Calculated properties

Q: What does r²SCAN give for TaOsB (tantalum osmium boride) (Pmma, No. 51)?
A: The E_f is -0.60 eV/atom.

Task: estimate the HSE result for AgCo2O4 (silver cobalt oxide) (P2/c, No. 13).
Answer: largest atomic magnetic moment 1.02 μ_B, saturation magnetization 0.00 T and energy change from FM to the most stable non-FM ordering -14 meV per magnetic atom